First-principles data

| crystal | symmetry | case | method | remark | result |
|---|---|---|---|---|---|
| BaMg2AuAg | I4mm, No. 107 | - | PET-OMAD-S (machine-learned potential) | - | bulk modulus 42 GPa |
| Mo2S3Se | Pmc21 | sheet, 4 layers | vdW-DF3-opt2 | doubtful | ionization potential (IP) 5.98 eV |
| LaAgSe2O8 | P-3m1, No. 164 | - | WC | - | volume per atom 16.3 Å^3/atom |
| CuIn4AlO8 | F-43m | neutral Cu-on-In antisite, 28-atom cell, from the pure elements | MACE-MPA-0 (machine-learned potential) | - | defect formation enthalpy ΔHf 1.50 eV |
| WSn3S5Se3 | Cm | neutral W-on-Sn antisite (next to 5 S and 1 Se), 24-atom cell, from the pure elements | r²SCAN+SOC | doubtful: it includes the strain energy of another functional's geometry | defect formation enthalpy ΔHf -0.57 eV |
| Sr2Sn2SeS3 | Cm, No. 8 | - | r²SCAN-L | doubtful: it includes the strain energy of another functional's geometry | E_mix (ref. SrSnS2 and SrSnSe2, both Cm) -4.666 meV atom⁻¹ |
| CrPd2O6 | C2/m | sheet, 1 layer | r²SCAN+rVV10 | - | vacuum work function 7.70 eV |
| Ta4Nb3 | R-3m, No. 166 | - | DFT (LDA) | doubtful: it includes the strain energy of another functional's geometry | formation energy 0.02 eV atom⁻¹ |
| GaAl2N3 | I-4m2, No. 119 | neutral Ga_N defect (next to 2 Al and 2 Ga), 54-atom supercell | DFT (r2SCAN) | doubtful | maximum local spin moment 0.340 μB |
| (110)-oriented TiNb2C2 surface | C2/c, No. 15 | t_film = 17.8 Å | DFT (r2SCAN) | - | vacuum work function 3.55 eV |
| Sr2CrTaO6 | I4/m, No. 87 | - | DFT (PBEsol) | not the ground state | theoretical largest energy gap near the Fermi level 0.740 eV; theoretical occupied-unoccupied gap 0.740 eV |
| (001)-oriented ScIrAl2 surface | Cmcm, No. 63 | t_film = 7.0 Å | hybrid DFT (HSE06) | - | vacuum work function 4.01 eV |